Computed values

Q: What does GGA-PBEsol give for SrMgO₄ [C2, monoclinic]?
A: The formation energy is -1.73 eV/atom.